First-principles data

[DD-PBE0 on HSE06 geometries] diamond cubic Si in Fd-3m, In on Si's site next to interstitial C, charge 0, spin 1/2, about Cs symmetry, nucleus: In with 5 Si at 2.54 to 3.02 Å, part of the defect, 3.92 Å from the atom with the most spin (remark: sensitive to the k-mesh): net spin on the atom (in its Voronoi cell) = 0.000 electrons